Calculations on AuCoSn4 (space group P4/mmm) with r2SCAN yield a mean atoms-in-molecules (AIM) charge on Co of -0.41 e, a mean atoms-in-molecules (AIM) charge on Au of -1.01 e and a mean atoms-in-molecules (AIM) charge on Sn of 0.35 e.

With r2SCAN, we obtain for Ni9Sn2Te (space group P4/mmm) a mean atoms-in-molecules (AIM) charge on Ni of -0.13 e, a mean atoms-in-molecules (AIM) charge on Sn of 0.56 e and a mean atoms-in-molecules (AIM) charge on Te of 0.03 e.